According to GGA-PBEsol, marcasite-type iron diselenide (+2% uniaxial strain along [001]) has a longest center-to-vertex distance in the Se coordination polyhedron of 2.564 angstrom and a mean lateral strain ε_lat of -0.460 %.